{"formula": "film of anti-ThCr2Si2-type La2BiO2 (101) on fluorite calcium fluoride (110)", "xc": "r²SCAN+rVV10 with HSE06 band edges", "remark": "this method failed a lab check: a barrier's change between two metals on one substrate", "n-type Schottky barrier height [eV]": 1.73, "p-type Schottky barrier height [eV]": 7.77}
{"formula": "film of hexagonal thulium (10-10) on tetragonal calcium molybdate (001)", "xc": "r²SCAN+rVV10 with HSE06 band edges", "remark": "this method failed a lab check: a barrier's change between two metals on one substrate; 4f levels left out", "n-type Schottky barrier height [eV]": 0.35, "p-type Schottky barrier height [eV]": 4.47}
{"formula": "osmium (0001)/palladium diselenide monolayer contact", "xc": "r²SCAN+rVV10 with HSE06 band edges", "remark": "the sheet didn't stay whole; this method failed a lab check: a barrier's change between two contacts, against spectra", "n-type Schottky barrier height [eV]": 1.065, "p-type Schottky barrier height [eV]": 1.18}
{"formula": "cobalt on top of SiGe (110)", "xc": "r²SCAN with HSE06 band edges", "n-type Schottky barrier height [eV]": 0.81, "p-type Schottky barrier height [eV]": 0.23}
{"formula": "film of orthorhombic Fe3Al2Si4 (010) on trigonal Ho2O2Se (0001)", "xc": "r²SCAN+rVV10 with HSE06 band edges", "remark": "this method failed a lab check: a barrier's change between two metals on one substrate; 4f levels left out", "n-type Schottky barrier height [eV]": 0.66, "p-type Schottky barrier height [eV]": 2.30}
{"formula": "copper dialuminide on top of Ga2AsSb (001)", "xc": "r²SCAN with HSE06 band edges", "remark": "this method failed its lab check", "n-type Schottky barrier height [eV]": 0.07, "p-type Schottky barrier height [eV]": 0.34}
{"formula": "NbAu2 on top of 4H-SiC (0001)", "xc": "r²SCAN with HSE06 band edges", "remark": "this method failed its lab check", "n-type Schottky barrier height [eV]": 1.60, "p-type Schottky barrier height [eV]": 1.54}
{"formula": "Ag(111) on BaO(001) (rock salt structure)", "xc": "r²SCAN+rVV10 with HSE06 band edges", "n-type Schottky barrier height [eV]": 2.34}
{"formula": "Ca2In on top of zinc oxide (10-10)", "xc": "r²SCAN with HSE06 band edges", "remark": "this method failed its lab check", "n-type Schottky barrier height [eV]": -0.03, "p-type Schottky barrier height [eV]": 2.53}
{"formula": "film of hexagonal LaZn5 (10-10) on orthorhombic AlInN2 (010) [wurtzite (10-10)]", "xc": "r²SCAN+rVV10 with HSE06 band edges", "remark": "this method failed a lab check: a barrier's change between two metals on one substrate", "n-type Schottky barrier height [eV]": 0.70, "p-type Schottky barrier height [eV]": 1.81}
{"formula": "vanadium phosphide on top of silicon (001)", "xc": "r²SCAN with HSE06 band edges", "remark": "this method failed its lab check", "n-type Schottky barrier height [eV]": 0.44, "p-type Schottky barrier height [eV]": 0.68}
{"formula": "amorphous Ga0.9Hf0.1O1.13N0.28 on In2AsP", "xc": "r²SCAN with hybrid band edges", "remark": "a learned potential made the glass; this method failed its lab check", "ΔE_c (Ga0.9Hf0.1O1.13N0.28 minus In2AsP) [eV]": 1.243, "ΔE_v (barrier for holes from In2AsP into Ga0.9Hf0.1O1.13N0.28) [eV]": 1.94}
{"formula": "film of bcc cesium (110) on orthorhombic Na2PtO2 (001)", "xc": "r²SCAN+rVV10 with HSE06 band edges", "remark": "this method failed a lab check: a barrier's change between two metals on one substrate", "n-type Schottky barrier height [eV]": 0.78, "p-type Schottky barrier height [eV]": 2.41}
{"formula": "Ru in place of Ni at the interface of NiGe(001) on Ge(001)", "case": "1.03×10¹⁴ per cm²", "xc": "HSE06 hybrid DFT", "remark": "the Fermi level reaches a band edge; an idealized interface; the same calculation in r2SCAN failed its lab check", "electron Schottky barrier height [eV]": 0.75, "p-type Schottky barrier height [eV]": -0.01}
{"formula": "cobalt disilicide on top of silicon (111), with Bi segregated at the interface", "xc": "r²SCAN with HSE06 band edges", "remark": "this method failed its lab check", "n-type Schottky barrier height [eV]": 0.22, "p-type Schottky barrier height [eV]": 0.90}
{"formula": "ScRh on InAlAs2(110)", "xc": "r²SCAN with HSE06 band edges", "remark": "this method failed its lab check", "n-type Schottky barrier height [eV]": 0.38, "p-type Schottky barrier height [eV]": 0.98}